{"compound": "ordered TaNbCTe0.5S0.5", "space_group": "#25", "system": "ε_[010] = +1%, uniaxial", "method": "DFT-PBE", "unit-cell parameter a [Å]": 3.104, "lattice parameter b [Å]": 3.268, "unit-cell edge length c [Å]": 11.82, "density [g/cm3]": 10.13, "⟨d_NN⟩ [Å]": 2.394, "shortest C nearest-neighbour distance [Å]": 2.248}
{"compound": "defect chalcopyrite Ga2HgS4", "space_group": "#82", "system": "+0.5% (001) biaxial strain", "method": "DFT-PBEsol", "low-frequency dielectric constant": 11.6}
{"compound": "Pb3CGe2", "space_group": "Cm", "method": "DFT-PBE", "N(E) within ~0.4 eV of E_F [states/eV per atom]": 0.233}
{"compound": "hafnium zirconium cobalt boride HfZrCo6B", "space_group": "#99", "method": "SevenNet-0 (machine-learned potential)", "remark": "doubtful: it relaxed to a cell whose proportions differ from the given one's by over 8%", "atomic volume [Å³/atom]": 12.2}